First-principles data

Si3N4/GaN (polar faces), Si atom (bonded to 4 N at 1.70 to 1.78 Å; 3.4 Å from the defect's centre; 3.2 Å into the amorphous Si3N4 from the interface at the N face (000-1) of GaN) at an N vacancy (charge +1; 4.0 Å into the amorphous Si3N4 from the interface at the N face (000-1) of GaN) in a stack
functional: r2SCAN ΔSCF on HSE06 geometries
remark: atoms' shifts narrowly missed their lab check; one small model of the interface; the frozen core made Si's shifts 12% too large in test molecules
Si 2p core-level shift (CLS) referenced to the same atom in the defect-free cell: 1.01 eV

4H-SiC, interstitial Ti (Ti_i), 4H polytype, charge +4, atom: Si with 4 C at 1.77 to 2.10 Å and 1 Ti at 2.34 Å, 2.3 Å from the defect
functional: PBEsol ΔSCF on r2SCAN geometries
remark: such values missed their lab check; the frozen core may make Si's shifts 10 to 20% too large
Si 2p BE shift referenced to the same crystallographic site in the pristine host: 2.20 eV
Si 2p XPS chemical shift vs. the mean of all silicon sites in the defect-free crystal: 2.22 eV

atomistic model 4 of SiO2 on the basal planes of 4H-SiC, Si atom (bonded to 3 C at 1.84 to 1.87 Å and 1 O at 1.85 Å; bonded to the added O; 3.3 Å into the 4H-SiC from the interface at the Si face (0001) of 4H-SiC) at a regular C-C bond with added O (charge +2; 0.9 Å into the 4H-SiC from the interface at the Si face (0001) of 4H-SiC) in a stack
functional: r2SCAN ΔSCF on HSE06 geometries
remark: atoms' shifts narrowly missed their lab check; one small model of the interface; atoms move off their sites; the passivant doesn't stay bonded at the defect; a bond of the stack has broken; the named bond stays whole, and another breaks; the frozen core made Si's shifts 12% too large in test molecules
Si 2p core-level shift (CLS) referenced to the same atom in the defect-free cell: 1.95 eV

β-Ga2O3 in C2/m, no. 12, Li-Si pair (LiGa–SiGa), charge -1, on the Ga site with 4 O at 1.84 to 1.87 Å and the Ga site with 6 O at 1.94 to 2.07 Å, atom: Si with 4 O at 1.61 to 1.68 Å, part of the defect
functional: r2SCAN ΔSCF
remark: such values missed their lab check; the frozen core may make Si's shifts 10 to 20% too large
Si 2p BE shift referenced to the silicon-on-gallium defect with charge +1: -0.83 eV
initial-state term of ΔEB(Si 2p) (reference: Si on the Ga site, defect charge +1): -0.85 eV
final-state component of the Si 2p CLS (vs. Si_Ga with q = +1): 0.02 eV

Si3N4 on Si(111), Si atom (bonded to 2 N at 1.76 to 1.79 Å and 2 Si at 2.32 to 2.52 Å; 1.1 Å from the defect's centre; 2.4 Å into the amorphous Si3N4 from the interface) at an N vacancy (charge -1; 2.2 Å into the amorphous Si3N4 from the interface) in a stack
functional: PBEsol ΔSCF on HSE06 geometries
remark: atoms' shifts narrowly missed their lab check; one small model of the interface; the frozen core made Si's shifts 12% too large in test molecules
Si 2p core-level shift (CLS) referenced to the same atom in the defect-free cell: -1.16 eV
Si 2p initial-state shift referenced to the same atom without the defect: -0.58 eV
final-state contribution to the Si 2p core-level shift relative to the same atom without the defect: -0.58 eV

SiO2 on Si0.5Ge0.5(001) strained to Si, Si atom (bonded to 1 H at 1.46 Å and 3 O at 1.62 to 1.64 Å; bonded to the added H; 2.0 Å into the amorphous SiO2 from the interface) at interstitial H (charge 0; spin moment 1 μB; 1.8 Å into the amorphous SiO2 from the interface) in a stack
functional: r2SCAN ΔSCF on HSE06 geometries
remark: atoms' shifts narrowly missed their lab check; one small model of the interface; the alloy is an ordered stand-in; the mean of any spin-split line; the frozen core made Si's shifts 12% too large in test molecules; includes this model's interface dipole
Si 2p CLS vs. the mean BE in the defect-free Si0.5Ge0.5 interior: 3.31 eV

Si2N2O on (001) silicon, Si atom (bonded to 1 O at 1.66 Å and 3 Si at 2.41 to 2.47 Å; 1.4 Å from the defect's centre; 0.6 Å into the Si from the interface) at an O vacancy (charge 0; 0.1 Å into the Si from the interface) in a stack
functional: HSE06 ΔSCF
remark: atoms' shifts narrowly missed their lab check; one small model of the interface; the frozen core made Si's shifts 12% too large in test molecules
Si 2p core-level shift (CLS) referenced to the same atom in the defect-free cell: -0.52 eV

hexagonal La2O3, Si-Sr pair (SiLa–SrLa), charge 0, atom: Si with 4 O at 1.65 to 1.67 Å, part of the defect
functional: r2SCAN ΔSCF
remark: such values missed their lab check; the frozen core may make Si's shifts 10 to 20% too large
Si 2p BE shift referenced to the silicon-on-lanthanum defect with charge +1: -0.15 eV
initial-state term of ΔEB(Si 2p) (reference: Si on the La site, defect charge +1): -0.15 eV
final-state component of the Si 2p CLS (vs. Si_La with q = +1): 0.00 eV

layer of SiO2 on top of Si3N4, Si atom (bonded to 3 N at 1.76 to 2.03 Å; 3.7 Å from the defect's centre; 5.4 Å into the amorphous Si3N4 from the other interface) at an N vacancy (charge -3; 5.8 Å into the amorphous Si3N4 from the interface) in a stack
functional: HSE06 ΔSCF
remark: atoms' shifts narrowly missed their lab check; one small model of the interface; atoms move off their sites; a lower structure may be missing; the frozen core made Si's shifts 12% too large in test molecules
Si 2p core-level shift (CLS) referenced to the same atom in the defect-free cell: -3.45 eV

SiO2/Si(001) stack (structure 3), Si atom (bonded to 3 O at 1.63 to 1.64 Å and 1 Si at 2.32 Å; bonded to the added O; 0.3 Å into the Si from the interface) at a regular Si-Si bond with added O (charge 0; 1.5 Å into the Si from the interface) in a stack
functional: HSE06 ΔSCF
remark: atoms' shifts narrowly missed their lab check; one small model of the interface; the frozen core made Si's shifts 12% too large in test molecules
Si 2p core-level shift (CLS) referenced to the same atom in the defect-free cell: 0.98 eV

Si4O5N2 on (001) silicon, Si atom (bonded to 1 F at 1.60 Å and 3 Si at 2.32 to 2.34 Å; bonded to the added F; 1.1 Å into the Si from the interface) at a Si dangling bond (backed by three Si, a model of the Pb1 centre) with added F (charge 0; 0.4 Å into the Si from the interface) in a stack
functional: HSE06 ΔSCF
remark: atoms' shifts narrowly missed their lab check; one small model of the interface; the frozen core made Si's shifts 12% too large in test molecules
Si 2p core-level shift (CLS) referenced to the same atom in the defect-free cell: 1.06 eV

HfO2/SiO2 on Si0.75Ge0.25(001) strained to Si, Si atom (bonded to 1 H at 1.49 Å, 2 Si at 2.35 Å and 1 Ge at 2.40 Å; bonded to the added H; 1.5 Å into the Si0.75Ge0.25 from the Si0.75Ge0.25/SiO2 interface at the channel's upper face) at a Si vacancy with added H (charge -1; 2.6 Å into the Si0.75Ge0.25 from the Si0.75Ge0.25/SiO2 interface at the channel's upper face) in a stack
functional: PBEsol ΔSCF on HSE06 geometries
remark: atoms' shifts narrowly missed their lab check; one small model of the interface; the alloy is an ordered stand-in; the frozen core made Si's shifts 12% too large in test molecules
Si 2p CLS vs. the mean BE in the defect-free Si0.75Ge0.25 interior: -0.35 eV
initial-state (IS) core-level shift ΔEIS of Si 2p, with the mean binding energy inside the defect-free Si0.75Ge0.25 taken as zero: -0.61 eV
Si 2p CLS, final-state term (zero at the mean line inside defect-free Si0.75Ge0.25): 0.26 eV

Si3N4/Al0.25Ga0.75N (polar faces), Si atom (bonded to 3 N at 1.73 to 1.78 Å and 1 Si at 2.44 Å; 1.4 Å from the defect's centre; 4.8 Å into the amorphous Si3N4 from the interface at the N face (000-1) of Al0.25Ga0.75N) at an N vacancy (charge +1; 5.3 Å into the amorphous Si3N4 from the interface at the N face (000-1) of Al0.25Ga0.75N) in a stack
functional: PBEsol ΔSCF on HSE06 geometries
remark: atoms' shifts narrowly missed their lab check; one small model of the interface; includes a wider rearrangement of the stack; the frozen core made Si's shifts 12% too large in test molecules
Si 2p core-level shift (CLS) referenced to the same atom in the defect-free cell: -0.34 eV
Si 2p initial-state shift referenced to the same atom without the defect: 0.06 eV
final-state contribution to the Si 2p core-level shift relative to the same atom without the defect: -0.40 eV

HfO2/SiO2 (both amorphous) between (001)-oriented TiN electrodes with O added at an areal density of 1.7 nm⁻², Si atom (bonded to 3 O at 1.61 to 1.67 Å and 1 Si at 2.41 Å; 1.5 Å from the defect's centre; 4.2 Å into the amorphous SiO2 from the electrode's outer plane) at an O vacancy (4.1 Å into the amorphous SiO2 from the electrode's outer plane) in a stack
functional: LAK ΔSCF on r2SCAN geometries
remark: atoms' shifts narrowly missed their lab check; one small model of the interface; the stack has a lower, rebuilt form; the shift's zero is unsure by a few tenths of an eV; the frozen core made Si's shifts 12% too large in test molecules
Si 2p XPS chemical shift from the mean binding energy 3–5.5 Å from the metal electrode in defect-free amorphous SiO2: -0.20 eV

Hf0.5Zr0.5O2/SiO2/Si(001), Si atom (bonded to 3 O at 1.62 to 1.67 Å and 1 Si at 2.42 Å; 1.3 Å from the defect's centre; 1.1 Å into the amorphous SiO2 from the SiO2/Hf0.5Zr0.5O2 interface nearest the channel's lower face) at an O vacancy (charge 0; 2.3 Å into the amorphous SiO2 from the SiO2/Hf0.5Zr0.5O2 interface nearest the channel's lower face) in a stack
functional: PBEsol ΔSCF on HSE06 geometries
remark: atoms' shifts narrowly missed their lab check; one small model of the interface; includes a wider rearrangement of the stack; the frozen core made Si's shifts 12% too large in test molecules; includes this model's interface dipole
Si 2p binding energy minus its mean over interior atoms of the silicon without the defect: 2.54 eV
initial-state contribution to the Si 2p core-level shift relative to the mean line position inside the defect-free Si: 1.02 eV
final-state contribution to the Si 2p core-level shift relative to the mean line inside defect-free Si: 1.52 eV

hafnon (HfSiO4), F-Si pair (FO–SiHf), charge -1, atom: Si with 3 O at 1.83 to 1.96 Å, part of the defect
functional: PBEsol ΔSCF on r2SCAN geometries
remark: such values missed their lab check; the frozen core may make Si's shifts 10 to 20% too large
Si 2p core-level shift relative to the perfect crystal: -1.32 eV

SiO2/Si0.75Ge0.25(001) strained to Si, Si atom (bonded to 3 Si at 2.35 to 2.54 Å; 2.1 Å from the defect's centre; 6.2 Å into the Si0.75Ge0.25 from the interface) at a Ge vacancy (charge 0; 7.7 Å into the Si0.75Ge0.25 from the interface) in a stack
functional: HSE06 ΔSCF
remark: atoms' shifts narrowly missed their lab check; one small model of the interface; the alloy is an ordered stand-in; the frozen core made Si's shifts 12% too large in test molecules
Si 2p core-level shift (CLS) referenced to the same atom in the defect-free cell: 0.03 eV

coherently strained Si0.5Ge0.5 on (001) silicon, Si atom (bonded to 2 Si at 2.37 to 2.50 Å and 1 Ge at 2.42 Å; 2.0 Å from the defect's centre; 2.1 Å into the Si0.5Ge0.5 from the interface) at a Ge vacancy (charge -1; spin moment 1 μB; 3.5 Å into the Si0.5Ge0.5 from the interface) in a stack
functional: PBEsol ΔSCF on HSE06 geometries
remark: atoms' shifts narrowly missed their lab check; one small model of the interface; the mean of any spin-split line; includes a move of the unpaired electrons, which photoemission may not show; the frozen core made Si's shifts 12% too large in test molecules
Si 2p core-level shift (CLS) referenced to the same atom in the defect-free cell: -0.17 eV

Al2O3 on (001) silicon, Si atom (bonded to 2 O at 1.70 to 1.72 Å and 2 Si at 2.34 to 2.36 Å; 4.4 Å from the defect's centre; 0.6 Å into the Si from the interface) at interstitial H (charge +1; 1.5 Å into the amorphous Al2O3 from the interface) in a stack
functional: HSE06 ΔSCF
remark: atoms' shifts narrowly missed their lab check; one small model of the interface; the frozen core made Si's shifts 12% too large in test molecules
Si 2p binding energy minus its mean over interior atoms of the silicon without the defect: 2.53 eV

SiO2 on GaN(1-100), Si atom (bonded to 3 O at 1.61 to 1.63 Å and 1 Si at 2.41 Å; 1.2 Å from the defect's centre; 4.6 Å into the amorphous SiO2 from the interface) at an O vacancy (charge 0; 4.3 Å into the amorphous SiO2 from the interface) in a stack
functional: r2SCAN ΔSCF on HSE06 geometries
remark: atoms' shifts narrowly missed their lab check; one small model of the interface; the frozen core made Si's shifts 12% too large in test molecules
Si 2p core-level shift (CLS) referenced to the same atom in the defect-free cell: -0.78 eV

HfO2 on (001) silicon, Si atom (bonded to 1 Cl at 2.14 Å and 3 Si at 2.31 to 2.41 Å; bonded to the added Cl; 1.0 Å into the Si from the interface) at a Si dangling bond (backed by three Si) with added Cl (charge 0; at the interface) in a stack
functional: r2SCAN ΔSCF on HSE06 geometries
remark: atoms' shifts narrowly missed their lab check; one small model of the interface; the frozen core made Si's shifts 12% too large in test molecules
Si 2p core-level shift (CLS) referenced to the same atom in the defect-free cell: 0.44 eV

cubic Y2O3 in Ia-3, Ge on Y's site next to Si on Y's site, charge 0, on the Y site with 6 O at 2.25 to 2.33 Å and the Y site with 6 O at 2.28 Å, atom: Si with 4 O at 1.65 to 1.69 Å, part of the defect
functional: PBEsol ΔSCF on r2SCAN geometries
remark: such values missed their lab check; the frozen core may make Si's shifts 10 to 20% too large
Si 2p BE shift referenced to the silicon-on-yttrium defect with charge +1: -0.42 eV

amorphous SiO2 on monolayer MoS2, Si atom (bonded to 4 O at 1.58 to 1.80 Å; 2.7 Å from the defect's centre; 3.8 Å into the amorphous SiO2 from the interface) at an O vacancy (charge +2; 1.8 Å into the amorphous SiO2 from the interface) in a stack
functional: r2SCAN ΔSCF on HSE06+D3(BJ) geometries
remark: atoms' shifts narrowly missed their lab check; one small model of the interface; includes a wider rearrangement of the stack; the frozen core made Si's shifts 12% too large in test molecules
Si 2p BE shift (reference: mean peak position inside the amorphous SiO2, defect absent): 2.09 eV

HfO2/SiO2 on Si0.5Ge0.5(001) strained to Si, Si atom (bonded to 3 Ge at 2.36 to 2.38 Å and 1 Si at 2.38 Å; 5.5 Å from the defect's centre; 6.0 Å into the Si0.5Ge0.5 from the Si0.5Ge0.5/SiO2 interface at the channel's upper face) at interstitial H (charge +1; 8.1 Å into the Si0.5Ge0.5 from the Si0.5Ge0.5/SiO2 interface at the channel's lower face) in a stack
functional: r2SCAN ΔSCF on HSE06 geometries
remark: atoms' shifts narrowly missed their lab check; one small model of the interface; the alloy is an ordered stand-in; includes a wider rearrangement of the stack; atoms move off their sites; the frozen core made Si's shifts 12% too large in test molecules
Si 2p CLS vs. the mean BE in the defect-free Si0.5Ge0.5 interior: 0.20 eV